Computed values

[DFT (r2SCAN)] NbMo2 (Cmcm): atomic volume = 16.4 A^3/atom